formula & case & method & remark & Bader charge of Mg (mean over 2 atoms 1.6 Å from the defect's centre) [e] & Bader charge of O (mean over 2 atoms 2.6 Å from the defect's centre) [e] & Bader charge of Mg (mean over 4 atoms 2.6 Å from the defect's centre) [e] & Bader charge of Mg (mean over 4 atoms 3.4 Å from the defect's centre) [e] & Bader charge of O (mean over 4 atoms 3.9 Å from the defect's centre) [e] & Bader charge of O (one atom 4.4 Å from the defect's centre) [e] \\
\hline
periclase (magnesium monoxide) & substitutional F on the O site adjacent to the O vacancy (FO–VO), defect charge of +1 & r2SCAN meta-GGA & leaves out electrons in basins with no nucleus & 1.62 & -1.68 & 1.65 & 1.65 & -1.66 & -1.66 \\